formula; space group; functional; remark; enthalpy of formation [eV/atom]
Pd3Sc2Ca; P4/mmm; r²SCAN+rVV10; -; -0.9
ZnTiZr; I4mm; RPA@r²SCAN; -; -0.2
SnGaZn4; Pmmm; HSE06; doubtful: it includes the strain energy of another functional's geometry; 0.1
BaZnGa2Al; I-4m2; LDA; -; -0.4
Na4CuI5; Immm; SCAN; doubtful: it includes the strain energy of another functional's geometry; -1.3
CrHf4; I4/m; r2SCAN; -; 0.2
PbSnLi2Se3; Cm; r2SCAN; -; -0.9
ordered Mg0.6Cd0.4Se; I-4m2; SCAN; -; -1.1
VYO4; P4/nbm; RPA@r²SCAN; -; -3.1
Ga4Ta3HfSb4; I4mm; PET-MAD-S 1.6 (machine-learned potential); -; -0.2
GaAlZn4Y6; C2/m; r²SCAN+SOC; -; -0.5
BiVNbTi; I4/mmm; r²SCAN+SOC; -; 0.1
Al2BiLaO6; Imm2; SevenNet-0 (machine-learned potential); -; -2.7
VTaZrSi6; P2; r2SCAN; -; -0.4
K2LiP; R3m; WC; -; -0.3
La2Ag2SbP; P-6m2; HSE06; doubtful: it includes the strain energy of another functional's geometry; -0.9
In2MgSe2Te2; P1; PET-OMat-S (machine-learned potential); -; -0.6
Sc3InY2O6; C2/m; MACE-MPA-0 (machine-learned potential); -; -2.6
SnCs2Sb2; Ibam; PBEsol; -; -0.4
AlGa2InSb4; I-4; LDA; doubtful: it includes the strain energy of another functional's geometry; -0.1
Ga4P3N; Pm-3m; HSE06; -; 0.3
PtSbSe; Pmn21; PBEsol; -; -0.4
CrZr2N; P-3m1; PBEsol; -; -0.7
PbAgLa; P63mc; HSE06; -; -0.6
SnNi2Co2Y; Cmmm; PET-OMat-S (machine-learned potential); -; -0.2
HgPdHf4; P4/mmm; HSE06; -; -0.4
RuCo2Ni2; R-3m; MACE-MPA-0 (machine-learned potential); -; 0.1
RbH2I; Pmmn; r²SCAN+D3(BJ); -; -0.9
Al7Ru; Cmmm; HSE06; -; -0.2
PtCo5; Cmmm; TM; doubtful: it includes the strain energy of another functional's geometry; 0.0
WTa2Si2; P4/mbm; LDA; -; -0.5
Nb2CSi; Pmm2; LAK; doubtful: it includes the strain energy of another functional's geometry; -0.2